[HISS] an O vacancy near the interface of SiO2 on the polar faces of Al0.25Ga0.75N, 4.7 Å into the amorphous SiO2 from interface 2, the N face, (000-1), of Al0.25Ga0.75N against SiO2, at a site bonded to 2 Si (remark: one site in one model; its rebonding leaves an atom further out short of a bond; the same calculation in HSE06 missed its lab check): E(+2/0) − EV, with EV of Al0.25Ga0.75N = 1.89 eV
[TASK] •N≡Si2Ga dangling bond with an added F, near the interface of Si3N4 on polar-face Al0.25Ga0.75N, 1.4 Å on the a-Si3N4 side of interface 1, Al0.25Ga0.75N(0001) metal face (remark: one site in one model; a lower structure may be missing; the passivant doesn't stay bonded at the defect; the defect moves or rebonds away from this site; the same calculation in HSE06 missed its lab check): E(-1/-2) − EV, with EV of Al0.25Ga0.75N = 2.31 eV